r²SCAN run on InGaZnO4 in P2/m, Mg on Zn's site next to Zn on Ga's site, with its cations ordered, net spin 1 μB at charge 0 and 0 μB at charge -1 (remark: such barriers missed their lab check, and real ones can be far lower) finished: classical electron-capture energy barrier from the crossing of the configuration-coordinate curves, initial charge 0 = 0.65 eV
DD-r2SCAN run on anatase TiO2 in I41/amd, vacancy of Ti, net spin 1 μB at charge -1 and 0 μB at charge -2, in a metastable form at charge -1 (remark: one charge is never the lowest (negative U); the carrier changes its orbital on the way; such barriers missed their lab check, and real ones can be far lower) finished: classical electron-capture energy barrier from the crossing of the configuration-coordinate curves, initial charge -1 = 0.00 eV, Marcus barrier height for electron trapping at the defect with charge -1 = 0.01 eV
HISS run on wurtzite AlN in P63mc, vanadium on the Al site, overall spin moment 1 μB when the defect charge is +1, 2 μB when it is 0 (remark: such barriers missed their lab check, and real ones can be far lower) finished: Eb,p (classical, CC diagram, q = 0 before capture) = 0.67 eV, Marcus barrier for hole capture in charge state 0 = 0.59 eV
DD-r2SCAN run on monoclinic HfO2 in P21/c, Ca on Hf's site next to interstitial H, net spin 1 μB at charge -2 and 0 μB at charge -3, in a metastable form at charge -2 (remark: one charge is never the lowest (negative U); the pair isn't bound at some charges; such barriers missed their lab check, and real ones can be far lower) finished: classical electron-capture energy barrier from the crossing of the configuration-coordinate curves, initial charge -2 = 0.10 eV, Marcus barrier height for electron trapping at the defect with charge -2 = 0.13 eV
r²SCAN run on 4H-SiC, P on the Si site adjacent to a vacancy on the C sublattice (PSi–VC), C k site and Si k site, total magnetization 0 μB at defect charge +1 and 1 μB at 0, relaxed to a metastable local minimum at charge +1 (remark: the carrier changes its orbital on the way; from an extrapolated curve; such barriers missed their lab check, and real ones can be far lower) finished: classical electron-capture energy barrier from the crossing of the configuration-coordinate curves, initial charge +1 = 0.10 eV
DD-r2SCAN run on MgO in Fm-3m, vanadium on the Mg site, overall spin moment 0 μB when the defect charge is +3, 1 μB when it is +2 (remark: the carrier changes its orbital on the way; such barriers missed their lab check, and real ones can be far lower) finished: Eb,p (classical, CC diagram, q = +2 before capture) = 0.02 eV, Marcus barrier for hole capture in charge state +2 = 0.02 eV
r²SCAN run on low quartz (SiO2), Ge on the Si site adjacent to Sn on the Si site (GeSi–SnSi), overall spin moment 1 μB when the defect charge is -1, 0 μB when it is -2 (remark: the same atoms are lower as another defect; such barriers missed their lab check, and real ones can be far lower) finished: classical electron-capture energy barrier from the crossing of the configuration-coordinate curves, initial charge -1 = 0.02 eV, Marcus barrier height for electron trapping at the defect with charge -1 = 0.02 eV
DD-r2SCAN run on cubic Y2O3, H at an interstitial site (H_i), overall spin moment 0 μB when the defect charge is +1, 1 μB when it is 0 (remark: one charge is never the lowest (negative U); from an extrapolated curve; such barriers missed their lab check, and real ones can be far lower) finished: classical electron-capture energy barrier from the crossing of the configuration-coordinate curves, initial charge +1 = 0.02 eV, Marcus barrier height for electron trapping at the defect with charge +1 = 0.02 eV